Mo6AlSi (space group Pm-3), neutral Mo-on-Al antisite, 32-atom cell, from the pure elements; DFT-PBE; formation energy 2.1 eV
In2AsBi (space group P4mm), 2D slab, 2-layer stack; rev-vdW-DF2; near-Fermi-level density of states (DOS, window half-width ≈ 0.2 eV) 0.258 states/eV per atom
ordered FeSe0.25Te0.75 (space group Fmm2); DFT (LDA); magnetization M 0.9 μB per atom
NbYBe2Si2 (space group P-3m1); DFT-PBE; lattice parameter a 3.739 Å; unit-cell parameter c 7.423 Å; mass density 4.731 g/cm^3; mean NN distance 2.378 Å; minimum atomic pair distance r_min 2.162 Å
ordered Ba0.5Ca0.5Si2 (space group C222_1), (110) slab, thickness t = 19.5 Å; PBE+D3(BJ); near-Fermi-level density of states (DOS, window half-width ≈ 0.2 eV) 0.264 states/eV per atom
MgZnO2 (space group P4/mmm); DFT-PBE; lattice parameter a 3.040 Å; unit-cell parameter c 4.290 Å
NiPd (space group R-3m), (11-20) slab, thickness t = 6.6 Å; DFT-PBE (remark: doubtful: it includes the strain energy of another functional's geometry); specific surface energy 1.7 J m-2
ordered Sn0.2Si0.8C (space group R3m), neutral vacancy on the carbon sublattice (VC) (site 5 of 5), 30-atom simulation cell; DFT-PBE; mean radial displacement of the defect's first coordination shell (positive outward) -0.097 Å; maximum host-atom displacement 0.162 Å
zinc blende SiC; DFT (LDA); mixing energy relative to C and Si in the Fd-3m structure -256.3 meV atom⁻¹
ordered Hf0.75Ti0.25S2 (space group P2/m), 2D slab, 1L; DFT (LDA); E_vac − E_VBM 6.4 eV
ordered CdS0.75Se0.25 (space group Cm), (010) slab, thickness t = 10.6 Å; DFT (LDA); E_vac − E_VBM 6.2 eV
CaSb2 (space group P2_1/m), neutral vacancy on the calcium sublattice (VCa), 24-atom simulation cell; PW91; near-Fermi-level density of states (DOS, window half-width ≈ 0.4 eV) 0.290 states/eV per atom
Bi5SnNa2 (space group I4/mmm); DFT (r2SCAN); volume 29 Å3/atom
Zr2TaRuO8 (space group Imm2); DFT-PBE (remark: doubtful); near-Fermi-level density of states (DOS, window half-width ≈ 0.4 eV) 0.292 states/eV per atom; degree of spin polarisation around E_F -74.42 %
GaAlN2 (space group P3m1), (11-20) surface, 9.5 Å film; DFT (LDA); E_vac − E_VBM 6.1 eV
NbTaCN (space group Imm2); PET-MAD-S 1.6 (machine-learned potential); formation energy from the elements -0.9 eV/atom
ordered GaAs0.25Sb0.75 (space group Cm), (010) slab, thickness t = 10.6 Å; HSE06+D3(BJ); E_vac − E_VBM 5.0 eV
InAs (space group I-4m2), under -3% of biaxial strain in the (001) plane; PBE+D3; calculated E_gap (HOMO-LUMO) 0.000 eV
tetragonal Zn2BaAs2, (101) slab, thickness t = 3.9 Å; DFT-PBEsol; specific surface energy 0.6 J m-2
SnAg3, (100) slab, around 7 angstroms thick, outermost silver swapped out for palladium; r2SCAN+SOC (remark: doubtful); work function φ 4.5 eV
CdZnTe2 (space group P-4m2); Stillinger-Weber (force field); volume 31 Å3/atom
cubic KBH4 (space group F-43m), (110) slab, thickness t = 4.7 Å; RPBE+D3; E_vac − E_VBM 6.7 eV
LuLaTe6 (space group Amm2); optB88-vdW (remark: doubtful: it includes the strain energy of another functional's geometry); formation energy from the elements -0.9 eV/atom
zinc blende GaSb, (110) slab, thickness t = 4.4 Å; DFT-PBE; conduction band minimum below the vacuum level 3.9 eV [measured: electron affinity 4.06 eV (single crystal, (110) face, photoelectric threshold minus gap)]